Calculated properties

| formula | space group | case | functional | result | measured |
|---|---|---|---|---|---|
| monoclinic TaAl₂C₂ | C2/c, #15 | - | PET-OMat-S (machine-learned potential) | bulk modulus 138 GPa | - |
| orthorhombic indium(III) oxide (In₂O₃) | Cmc2₁, #36 | ε_biax = -3% in the (001) plane | HSE06 hybrid DFT | calculated min. direct gap 2.803 eV; harmonic average of the effective mass of holes over crystal directions 2.419 mₑ; strain energy Es 11.56 meV/atom; avg. in-plane stress (+ = tension) -3.025 GPa | unstrained In2O3 (bixbyite, Ia-3): optical gap = 3.71 eV |